DFT results

We ran rev-vdW-DF2 on a single O atom adsorbed on a free-standing 2H-WS2 monolayer at +2% biaxial strain (remark: not checked against measurements) and found that its formation enthalpy of the neutral defect with respect to O2(g) is -0.47 eV.

We ran r2SCAN+rVV10 on Sn_Ga defect in a free-standing GaTe monolayer (remark: a lower bound, as the guest's own compounds aren't counted; not checked against measurements) and found that its E_f(q = 0), Ga-rich, μ_Sn = μ(α-Sn) is 1.41 eV and its E_f(q = 0), Te-rich, μ_Sn = μ(α-Sn) is 0.69 eV.